* single N$_{2}$ on free-standing 1L 1H-MoS$_{2}$ (one molecule) with a one-ring hole of three Mo and three S columns, chemisorbed: HSE06-D3(BJ) on r2SCAN+rVV10 geometries (remark: one such state, which may not be the lowest) m$_{opp}$,max within the PAW sphere 0.81 μ_B, maximum local moment magnitude, PAW-sphere integrated 0.81 μ_B, calculated band gap at Γ for a periodic sheet of 72 atoms 0.93 eV
* one F atom on free-standing graphene with a hole left by removing the six carbons of one ring, at its landing spot on the sheet: r2SCAN+rVV10 m$_{opp}$,max within the PAW sphere 0.58 μ_B, maximum local moment magnitude, PAW-sphere integrated 0.59 μ_B
* one Xe atom on free-standing graphene with a hole left by removing the six carbons of one ring, in the physisorbed state: RPBE-D3(0) on r2SCAN+rVV10 geometries m$_{opp}$,max within the PAW sphere 0.53 μ_B, maximum local moment magnitude, PAW-sphere integrated 0.53 μ_B